Simulation summary

* MnCo2Bi3S6 (C2/m): HISS (remark: doubtful) mixing energy relative to MnBiS2 and CoBiS2 in the R-3m structure 22.40 meV per atom